Ca5MgS6 (space group C2/m), In substituting for Ca (site 1 of 3), 20% In; PBEsol (remark: doubtful); total spin moment per cell 0.146 Bohr magnetons; maximum local spin moment 0.046 Bohr magnetons